Calculated properties

Compound  Symmetry  System  Method  Remark  Result
Al-doped t-ZrO₂ (P42/nmc, 12.5% cation substitution, 3.12% of O sites vacant for charge compensation, dopants filling successive cation planes normal to the polar-phase c axis)  -  variable-cell relaxation to zero stress, Zr₂₈Al₄O₆₂ supercell  DFT (r2SCAN)  not checked against measurements; the tetragonal cell has distorted in this method  shortest axis of the pseudocubic unit cell 5.056 angstrom; middle pseudocubic lattice parameter 5.087 angstrom; longest pseudocubic lattice parameter 5.236 angstrom
(110) surface of germanium with one F atop every top-layer Ge atom  -  etch step (*Ge)(*GeF)2GeF + MeOH(g) → (*Ge)(*GeF)2Ge(OCH3) + HF(g) (MeOH replacing F), 1.36 nm² slab cell  ωB97M-V//r2SCAN+rVV10  r2SCAN+rVV10 missed its lab check on barriers  activation energy from the adsorbed state 0.62 eV; apparent activation barrier relative to the separated reactants -0.13 eV; barrier for the reverse step, starting from an intermediate 0.38 eV; largest cumulative energy rise from any state to a later one on the reaction and desorption pathway 0.65 eV
lone Ag adatom on stepped Re(0001) at the B step (triangular microfacet)  -  -  transition-state theory on r2SCAN+rVV10  this method missed its lab check on barriers  rate constant k(25 °C) per path for terrace hops 3.8e+10 s⁻¹
a P vacancy near the interface of Al2O3 on In-terminated InP(001)  -  2.0 Å into the InP from interface 1, the upper cation-terminated (001) face of InP against Al2O3, at a site bonded to 4 In  HISS  one site in one model; a metastable level in HSE06; the same calculation in HSE06 missed its lab check  +3/+2 CTL relative to the InP VBM 0.73 eV
interstitial Ta in amorphous Ru₄₆W₂₈N₂₆  -  initially placed in the largest voids and relaxed, averaged over sites  RPBE on r2SCAN geometries  not checked against measurements; a learned potential made the glass; the glass settled further at some sites  solution energy relative to bulk Ta -0.66 eV
AlEt3 adsorbed on hydroxylated bixbyite In2O3(111), with 3.4 bridging OH per nm²  -  coverage 0.56 per nm², reacted: split into AlC4H10 (on O) and C2H5 (on O), 1 Al-C bond opened  rev-vdW-DF2//r2SCAN+rVV10  not checked against measurements; electrons probably enter the slab's conduction band, so it's sensitive to the cell and method; counts from the monomer, though the vapour can be largely dimers; other products may be lower  reactive chemisorption energy, gas-phase reference (negative = exothermic) -3.23 eV
3C-silicon carbide  #216  defect pair of a vacancy on the Si sublattice and a C-on-Si antisite, 3C polytype, charge -1, spin 3/2, about Cs symmetry, nucleus: C with 3 Si at 1.83 Å, 3.38 Å from the atom with the most spin, mean of 2 alike  PBEsol on HSE06 geometries  -  A_iso(¹³C) 38.7 MHz; dipolar ¹³C hyperfine coupling constant T (A∥ = a_iso + 2T) 14.7 MHz; local spin population from Voronoi analysis 0.522 electrons
SiH₂Cl₂ adsorbed on Si-terminated CoSi₂(111) precovered with 1.3 iPr-amd per nm²  -  1.49 nm² cell, iPr-amd: N,N'-diisopropylacetamidinate  rev-vdW-DF2  this method missed its lab check on clean surfaces; the clean surface's cell may differ in width  ΔΔE_ads vs. clean surface (positive = weaker binding) -0.01 eV
α-Al2O3  R-3c  Mg on Al's site next to Y on Al's site, charge +2, spin 3/2, about C1 symmetry  hybrid DFT (HSE06)  -  integrated spin density summed over all Al sites -0.06 electrons; integrated spin density summed over all Mg sites 0.00 electrons; integrated spin density summed over all O sites 3.04 electrons; integrated spin density summed over all Y sites 0.02 electrons
diffusion of the pair of substitutional Ge and a vacancy on Al sites along the Σ3 (111)[11̄0] symmetric tilt grain boundary in CsCl-type IrAl  -  -  DFT (r2SCAN)  not checked against measurements  point-defect segregation energy from bulk IrAl (negative if exothermic) 0.52 eV
amorphous In-Zn oxide (In:Zn = 5:1)  -  In atom (bonded to 5 O; 3.89 Å from the defect) at an O vacancy (charge 0; the missing O was bonded to 3 In and 1 Zn; nearest metals In at 2.1 Å, Zn at 2.1 Å, In at 2.1 Å, In at 2.4 Å and In at 3.8 Å)  DFT (r2SCAN)  not checked against measurements; a learned potential made the glass; it may ionize in a larger cell; with the core hole its sign may differ  In 1s XPS binding energy shift (initial-state approximation) referenced to the mean of all In sites in the defect-free film 0.06 eV; In 1s BE shift (initial state only, same atom, defective minus pristine) 0.04 eV
aluminum arsenide  -  Al-on-As antisite, total magnetic moment 2 μB for q = +2 and 3 μB for q = +1  DD-r2SCAN  one charge is never the lowest (negative U)  double donor level (2+/+) above Ev 0.11 eV; double donor level (2+/+) below Ec 2.24 eV
splitting of surface-bound TaF₅ into adsorbed TaF₄ and one fluorine adatom on the aluminum-terminated (110) face of Al₃Ta precovered with 2.9 iodine atoms per square nanometer  -  slab cell with a surface area of 1.4 nm²  harmonic transition-state theory on rev-vdW-DF2  this method missed its lab check on clean surfaces' barriers  300 °C reverse rate constant per site at unit coverages, log10(k/s⁻¹) 10.2; log10 of the reactive uptake coefficient at 300 °C, excluding site blocking by the layer 0.0
thermal ALD of Ni2Al3 on Al-terminated Ni2Al3(10-11) from Ni(CO)4, then AlH3(N(CH3)3)  -  doses: 10 Pa for 2 s then 100 Pa for 10 s, with 5 s purges  a mean-field microkinetic model on optB88-vdW//rev-vdW-DF2 (worse than guessing on published processes)  this model missed its lab check; growth from the precursor alone may be false; the model has no sink for the precursor's carbon, so any that stays limits growth; saturation is unsure, as dense layers rebuild the surface; unlimited, CVD-like growth from an endless supply of gas, off the film's composition; the amount may depend on the film's assumed reach; the co-reactant alone keeps depositing its own metal; not yet steady  net Al growth per cycle at 400 °C 1.1e+07 atoms/nm²; net Ni growth per cycle at 400 °C 4900 atoms/nm²
gallium(III) phosphide  -  defect pair of a substitutional O impurity at the P site and a substitutional Cd impurity at the Ga site, charge -1, spin 1/2, about C3v symmetry, nucleus: Ga with 4 P at 2.36 to 2.37 Å, 3.99 Å from the atom with the most spin, mean of 3 alike  DD-PBE0 on HSE06 geometries  this charge is never the stable one; probably depends on the cell's size; rough, as it's sensitive to the k-mesh; the isotropic part lacks core polarization  isotropic hyperfine parameter a(⁶⁹Ga) 32.0 MHz; Ga-69 dipolar hyperfine constant A_dip (A∥ = A_iso + 2A_dip) 1.40 MHz
ordered Mg₀.₁₂₅Zn₀.₈₇₅Se  #216  substitutional Pd impurity at the Mg site, chemically ordered alloy  hybrid DFT (HSE06)  less sure for a partly filled d or f shell; the host's gap may be too narrow  donor level (+/0) above Ev 0.46 eV; donor level (+/0) below Ec 2.03 eV; acceptor level (0/-) above Ev 1.39 eV; acceptor level (0/-) below Ec 1.10 eV
amorphous In-Ga-Zn-O (In:Ga:Zn = 2:1:2)  -  Zn atom (bonded to 4 O; 2.53 Å from the defect) at two interstitial H from a split H2 (charge 0; as one H on metal and a hydroxyl; the metals nearest to either H are In at 1.9 Å, Zn at 2.4 Å, Zn at 2.4 Å, Zn at 2.5 Å and Zn at 2.5 Å)  DFT (r2SCAN)  such values missed their lab check; a learned potential made the glass  nuclear quadrupole coupling constant C_Q of ⁶⁷Zn 21.3 MHz; asymmetry parameter η of the electric field gradient tensor 0.75
aluminum  #225  vacancy-mediated Be diffusion, substitutional on the Al site, paired with V_Al  RPBE on r2SCAN geometries  not checked against measurements  migration barrier in all three dimensions 0.47 eV; highest saddle-point energy for solute jumps, relative to the most stable solute–vacancy pair 0.47 eV; Eb(solute–vacancy), with Eb > 0 for attraction -0.03 eV
amorphous In-Ga-Zn-O (In:Ga:Zn = 4:1:1)  -  O atom (bonded to 2 In and 1 Ga; to 2 In, 1 Ga and 1 Zn without the defect; 2.61 Å from the defect) at an O vacancy with one H 3.6 Å away (charge -1; as H on metal; the missing O was bonded to 2 In, 1 Ga and 1 Zn; the metals nearest to the vacant site are Zn at 1.8 Å, In at 1.8 Å, Zn at 2.5 Å, In at 2.7 Å and In at 3.5 Å)  DFT (r2SCAN)  not checked against measurements; a learned potential made the glass; it may ionize in a larger cell; metals trap two of the electrons, and in HSE06 such forms are almost never as stable as charge +1; without the cell's charged background, about 0.2 eV higher per unit of positive charge; with the core hole its sign may differ  O 1s XPS binding energy shift (initial-state approximation) referenced to the mean of all O sites in the defect-free film 0.01 eV; O 1s BE shift (initial state only, same atom, defective minus pristine) -0.10 eV
the reaction SiH2Cl* → SiH2* + Cl* on Si/Ti-terminated Ti5Si3(0001)  -  -  harmonic transition-state theory on rev-vdW-DF2  this method missed its lab check on barriers; the program warned about an electronic state; the barrier may be too low, as DFT didn't follow the whole path  lg(k_fwd/s⁻¹) at 200 °C 8.4; lg(k_fwd/s⁻¹) at 300 °C 9.1; lg(k_fwd/s⁻¹) at 400 °C 9.7; 300 °C reverse rate constant per site at unit coverages, log10(k/s⁻¹) 0.0
Ag at the Σ3(110) twist GB in bcc Mo  -  dopant on Mo site, 2.37 dopant atoms/nm²  LAK + Landauer transport  the same calculation in r2SCAN missed its lab check on pure metals' clean boundaries; may not be converged  impurity-induced excess boundary resistance (resistance × area) 0.159 fΩ m²; Sharvin-corrected specific resistance 0.951 fΩ m²; mean electron reflectivity 51.4 %; Landauer conductance per unit area 0.5404 ×10¹⁵ S/m²
zirconium orthosilicate  #141  substitutional N impurity at the O site  r2SCAN with HSE06 band edges  a further charge may be stable; the carriers may be the host's own; a charge may not be stable; this method missed its lab check  maximum stable charge state, q_max 5 e
amorphous indium gallium oxide with an atomic In:Ga ratio of 2:1  -  O atom (neighbours Ga at 1.90 Å (which has 5 O), Ga at 2.01 Å (5 O), In at 2.10 Å (6 O), In at 2.33 Å (6 O)), quenched sample no. 8, free of defects  DFT (r2SCAN)  not checked against measurements; a learned potential made the glass  O 1s XPS binding energy shift (initial-state approximation) referenced to the mean of all O sites in the defect-free film 0.37 eV
amorphous In-Zn oxide (In:Zn = 1:5)  -  O atom (bonded to 1 In and 3 Zn; 2.69 Å from the defect) at an O vacancy holding one H (charge -1; as H on metal; the missing O was bonded to 2 In and 1 Zn; nearest metals In at 1.7 Å, Zn at 1.8 Å, In at 2.6 Å, Zn at 2.8 Å and In at 3.0 Å)  DFT (r2SCAN)  such values missed their lab check; a learned potential made the glass; it may ionize in a larger cell; metals trap two of the electrons, and in HSE06 such forms are almost never as stable as charge +1  ¹⁷O quadrupole coupling C_Q (eQV_zz/h) -2.85 MHz; asymmetry parameter η of the electric field gradient tensor 0.61